Calculated properties

We ran r2SCAN on K2HfF4Br2 (C2/m) and found that its frequency of the highest optical mode at Γ in the computed cell is 592.1 1/cm.